Q: What does r2SCAN+rVV10 give for HfZr2S3Se3 (space group Cm) (-0.8% biaxial strain in the (001) plane)?
A: The hole mass (harmonic mean over directions) is 0.317 m_e.

Q: What does HSE06+D3 give for C₉H₁₁ClN₂O (space group #2) (at 2 gigapascals)?
A: The computed band gap is 3.57 eV.

Q: What does rev-vdW-DF2 give for Ga₅H₉ (space group #107) (at 2 gigapascals)?
A: The computed smallest direct gap is 1.793 eV.

Task: estimate the RPA@r2SCAN result for ScGaInBN₄ (space group #6).
Answer: energy of formation -0.61 eV/atom

Q: What does r2SCAN+D3(BJ) give for LuInCl₂Br₄ (space group #5)?
A: The volume is 31.0 Å³/atom.

Q: What does r2SCAN+D3(BJ) give for C₃H₃BrN₂O₃ (space group #11)?
A: The computed band gap is 3.32 eV.

Task: estimate the DFT-r2SCAN result for cubic perovskite lead metastannate (space group #221).
Answer: energy of formation -1.58 eV/atom

Q: What does r2SCAN+rVV10 give for Cs₂NiRhS₄ (space group #13) (under uniaxial strain of -2% in the [010] direction)?
A: The density of states within about 0.4 eV of the Fermi level is 0.291 states/eV per atom, the spin polarisation near the Fermi level is 92.79 % and the largest spin moment on one atom is 0.958 μB.